Computed values

disilicon dinitride oxide, Si knock-on, sinoite structure with axes ordered c < b < a, struck atom with 3 N and 1 O neighbours, 200-atom supercell at 0 K, kicked along [-1 0.3 -0.33], 23° from pointing at a bonded neighbour, on a path that misses the O atom 1.5 Å ahead by 0.6 Å by r2SCAN molecular dynamics → peak kinetic energy of any non-PKA atom (35.7 eV recoil) 14.3 eV